Simulation summary

## Mn (Im-3m)
r2SCAN results
shear modulus G: 54 GPa
Young's modulus (Y): 132 GPa
measured: Mn (complex cubic, I-43m): Young's modulus = 201 GPa; Mn (α, I-43m): shear modulus = 79.5 GPa

## Ti2Cr2C3 (C2/m)
r2SCAN results
shear modulus G: 138 GPa
Young's modulus (Y): 335 GPa